{"formula": "bare Cu(111) slab", "case": "reaction [C8H17O3P]H* + HfCp(NMe2)3 → [C8H17O3P]Hf(C5H5)(NMe2)2* + HNMe2 (HfCp(NMe2)3 = (cyclopentadienyl)tris(dimethylamido)hafnium) at a full inhibitor layer of octylphosphonic acid (bound by OctPO3H2 → PC8H18O3* + ½ H2; 5.4 per nm²), 1.48 nm² cell, gas at 10 Pa", "xc": "transition-state theory on optB88-vdW//r2SCAN+rVV10", "remark": "not checked against measurements; from a constrained structure, not a true saddle; with estimated vibrations", "log10 of the first-order rate constant for reaction of the adsorbed species, in s⁻¹, at 250 °C": -94.6}